Within r²SCAN+rVV10, the 1T-TaSe2–monolayer α-In2Se3 (tetrahedral In down) interface is found to have a unrelaxed work of separation of 0.246 J/m², a spacing of 3.41 Å, a work function of the contact of 4.83 eV and a change of vacuum level on adding the sheet of 1.29 eV. Within r²SCAN+rVV10, HfS2 (0001) on a cubic HfO2 (111) substrate, lattice match 2 is found to have a work of separation of 0.313 J/m², a shortest distance across of 2.94 Å and an interface dipole of -0.0163 eV. Within r2SCAN meta-GGA, Nb5S4 (space group I4/m) is found to have a formation energy of -1.02 eV per atom. Within r2SCAN meta-GGA, CsK2YNb2O8 (space group P-3) is found to have a density of 3.96 g/cm³, an energy above competing phases of 7 meV/atom and a cohesive energy of 5.86 eV/atom. Within r²SCAN+rVV10 with HSE06 band edges, Fm-3m SrF2(110) on P-4m2 InGaP2(100) [zincblende (110)] is found to have a valence offset (film less substrate) of -5.43 eV and a conduction offset (film less substrate) of 1.86 eV. LuRh2 (100) on an AlGaN2 (100) [wurtzite (11-20)] substrate was studied in r²SCAN+rVV10, where its shortest distance across equals 2.01 Å and its interface dipole equals -0.923 eV. Ga2AsP (100) [zincblende (110)] on a Ca4Sb2O (001) substrate was studied in r²SCAN+rVV10, where its work of separation equals 0.618 J/m², its shortest distance across equals 2.76 Å and its interface dipole equals 1.03 eV. AlN (10-10) on an InBO3 (10-14) substrate was studied in r²SCAN+rVV10, where its work of separation equals 2.31 J/m², its shortest distance across equals 1.79 Å and its interface dipole equals -1.02 eV. P63/mcm Hf5Ge3(10-10) on P-4m2 InGaSb2(100) [zincblende (110)] was studied in r²SCAN+rVV10 (remark: this method failed a lab check: work of separation), where its work of separation equals 2.25 J/m². AlxGa1−xN (x = 0.25)/AlN on a (0001) GaN substrate was studied in HSE06 + spin-orbit coupling (remark: this method failed a lab check: barrier for holes), where its hole barrier from the first layer into the second equals 0.301 eV. the HfN (100)–monolayer WS2 interface was studied in r²SCAN+rVV10 with HSE06 band edges (remark: this method failed a lab check: a barrier's change between two contacts, against spectra), where its electron barrier equals 0.259 eV and its hole barrier equals 1.81 eV. Within r2SCAN meta-GGA, Nb2CP (space group P63/mmc) is found to have a density of 6.95 g/cm³, an energy above competing phases of 11 meV/atom, a cohesive energy of 6.85 eV/atom and a states at Fermi level of 0.33 per eV per atom. When Nb2CP (P63/mmc) is measured, the density is 7.09 g/cm³ (theoretical density from lattice parameters). MgF2 (100) grown on GdNbO4 (010) was studied in r²SCAN+rVV10 with HSE06 band edges (remark: 4f levels left out), where its valence offset (film less substrate) equals -2.24 eV and its conduction offset (film less substrate) equals 2.20 eV. Within r²SCAN+rVV10, NaF (100) on a tetragonal PbTiO3 (100) substrate is found to have a work of separation of 0.675 J/m², a shortest distance across of 2.08 Å and an interface dipole of -1.29 eV. Ge/Hg0.25Zn0.75S0.5Te0.5 on a (110) GaAs0.8125Sb0.1875 substrate was studied in HSE06 + spin-orbit coupling, where its hole barrier from the first layer into the second equals 0.856 eV, its theoretical first layer's gap equals 0.429 eV and its theoretical second layer's gap equals 1.54 eV. In0.5Al0.1875Ga0.3125As/GaAs0.5Sb0.5 on InP(001) was studied in HSE06 + spin-orbit coupling, where its electron barrier from the first layer into the second equals 0.279 eV, its hole barrier from the first layer into the second equals -0.468 eV, its theoretical first layer's gap equals 0.931 eV and its theoretical second layer's gap equals 0.741 eV. the YPt2 (110)/YTaO4 (001) contact was studied in r²SCAN+rVV10 with HSE06 band edges (remark: this method failed a lab check: a barrier's change between two metals on one substrate), where its electron barrier equals 1.39 eV and its hole barrier equals 4.24 eV. Within HSE06 with r²SCAN's spin-orbit shift, a vertical ZnPS3/SnS2 heterostructure of monolayers is found to have a theoretical lower sheet's gap of 2.46 eV and a theoretical upper sheet's gap of 3.43 eV. Within r²SCAN+rVV10 with HSE06 band edges, KBr (100) grown on Ca2SnO4 (010), lattice match 3 is found to have a valence offset (film less substrate) of -0.348 eV and a conduction offset (film less substrate) of 0.694 eV. bilayer Zr3Te2 was studied in r²SCAN+rVV10, where its normal stiffness equals 56.3 GPa/nm, its shear stiffness equals 28.3 GPa/nm and its gap between the layers' outermost nuclei equals 3.04 Å. Within r2SCAN meta-GGA, BeZnGe2As4 (space group I-4) is found to have a volume of 21.1 Å³ per atom. Within r²SCAN+rVV10 with HSE06 band edges, Sc2Te3 (001) grown on PbZrO3 (100) is found to have a valence offset (film less substrate) of 1.38 eV and a conduction offset (film less substrate) of -1.83 eV. Within r²SCAN+rVV10, Al (100) on a LaOCl (001) substrate (remark: this method failed a lab check: work of separation) is found to have a work of separation of 0.244 J/m². Within r²SCAN+rVV10, RuO2 (100) on a ScS (100) substrate is found to have a work of separation of 2.99 J/m², a shortest distance across of 1.83 Å and a contact potential of 2.96 eV.